Simulation summary

r2SCAN+rVV10 predicts that HfCl4 adsorbed on bare α-Al2O3(1-102) (coverage 0.82 per nm², intact) has a shortest adsorbate–surface Cl–Al distance of 2.30 Å, a shortest adsorbate–surface Hf–O distance of 2.10 Å and a largest Hf-Cl bond length change upon adsorption of 0.256 Å.
rev-vdW-DF2 gives AlCl3I* on Al-terminated Al3Ti(110) (remark: some starts fell apart, so it may be short-lived) a shortest Cl-Al distance (adsorbate Cl, surface Al) of 2.53 Å, a shortest I-Al distance (adsorbate I, surface Al) of 2.94 Å, a longest Al-Cl bond length in the adsorbate of 2.22 Å and an intra-adsorbate Al–I bond length of 2.61 Å.
rev-vdW-DF2 predicts that atomic chlorine adsorbed on Al-terminated RuAl(100) has a shortest Cl-Al distance (adsorbate Cl, surface Al) of 2.21 Å.
rev-vdW-DF2 predicts that atomic Cl adsorbed on Al-terminated θ-CuAl2(001) precovered with 5.5 Cl per nm² (supercell area of 1.46 nm²) has a shortest Cl-Al distance (adsorbate Cl, surface Al) of 2.34 Å.
rev-vdW-DF2 gives Al(CH3)2Cl2 on Al-terminated γ-TiAl(110) (remark: some starts fell apart, so it may be short-lived) a shortest Cl-Al distance (adsorbate Cl, surface Al) of 2.41 Å, a longest Al-C bond length in the adsorbate of 1.96 Å and an intra-adsorbate Al–Cl bond length of 2.32 Å.
r2SCAN+rVV10 predicts that TiCl4 adsorbed on bare AlN(10-10) (coverage 1.08 per nm², intact) (remark: partly dissociated, with a bond stretched by over 18%) has a shortest adsorbate–surface Cl–Al distance of 2.24 Å, a shortest adsorbate–surface Ti–N distance of 1.94 Å and a largest Ti-Cl bond length change upon adsorption of 0.450 Å.
rev-vdW-DF2 gives Ni(tmeda)(C2H5)Cl adsorbed on Al/Ni-terminated NiAl(110) (tmeda: tetramethylethylenediamine) a shortest Cl-Al distance (adsorbate Cl, surface Al) of 2.46 Å, an intra-adsorbate Ni–C bond length of 1.93 Å, a max. C-C bond length (adsorbate) of 1.52 Å, a longest Ni-N bond length in the adsorbate of 2.10 Å, a longest C-N bond length in the adsorbate of 1.50 Å and an intra-adsorbate Ni–Cl bond length of 2.19 Å.